DFT results

Hf2CoNi6, (001)-oriented film, ~12 Å thick, indexed on the ordered crystal's axes, outermost Ni replaced by Pt / DFT-r2SCAN / density of states within about 0.2 eV of the Fermi energy 0.781 states/eV per atom / degree of spin polarisation around EF -29.53 % / maximum site-projected spin moment 1.520 μ_B